DFT results

N<sub>3</sub>Nb<sub>2</sub>V<sub>4</sub> [C2] was studied in optB88-vdW (remark: doubtful: it includes the strain energy of another functional's geometry), where its energy of mixing from Nb2N and V2N in the P-31m structure equals 58.78 meV/atom.